Computed values

## cyclo[C(CH2CH3)CH2CH2CH2CH2]_ads → cyclo[C(CH2CH3)CH2CH2CH2CH]_ads + H_ads at the molybdenum (110) surface
rev-vdW-DF2 results
TS C···H distance (bond cleavage): 1.53 Å
ν‡ (magnitude of the imaginary frequency, fixed slab): 782 cm-1
net adsorbate charge at the transition state from Bader analysis: -0.57 e
ZPE correction to the forward barrier: -0.12 eV

## the reaction CH* + O* → OH* + C* on Cu(111)
rev-vdW-DF2 results
TS C···H distance (bond cleavage): 1.40 Å
H-O bond length in the transition state (forming bond): 1.26 Å
ν‡ (magnitude of the imaginary frequency, fixed slab): 1607 cm-1
net adsorbate charge at the transition state from Bader analysis: -1.26 e
ZPE correction to the forward barrier: -0.13 eV

## the reaction CHC* → C2* + H* on Ru(0001) precovered with 5.9 N per nm², 1.02 nm² cell
rev-vdW-DF2 results
remark: the layer rearranges into a higher form than its reference, and a lower one may exist
TS C···H distance (bond cleavage): 1.45 Å
ν‡ (magnitude of the imaginary frequency, fixed slab): 973 cm-1
net adsorbate charge at the transition state from Bader analysis: -0.75 e
ZPE correction to the forward barrier: -0.17 eV

## the reaction CH3CNH* → CH2CNH* + H* on Rh(111)
rev-vdW-DF2 results
TS C···H distance (bond cleavage): 1.54 Å
ν‡ (magnitude of the imaginary frequency, fixed slab): 845 cm-1
net adsorbate charge at the transition state from Bader analysis: -0.29 e
ZPE correction to the forward barrier: -0.14 eV